Simulation summary

RPBE on rescaled rev-vdW-DF2 geometries predicts that subsurface interstitial Si under the Al-terminated γ-TiAl(110) surface (indices of the four-atom cell, 1.5 Si atoms/nm², most stable site 2.15 to 5 Å deep) (remark: the same calculation in rev-vdW-DF2 missed its lab check on pure metals; a whole plane shifted sideways, so it may depend on the slab's size; metastable, as a structure with a displaced host atom lies over 1 eV lower; reference state: metastable, as a structure with a displaced host atom lies lower) has an energy relative to Si on the surface of 2.73 eV.